DFT results

| compound | space group | system | functional | relative volume change [%] |
|---|---|---|---|---|
| La2RuAlO6 | P4/mmm | pressure: 4 GPa | PBEsol | -1.797 |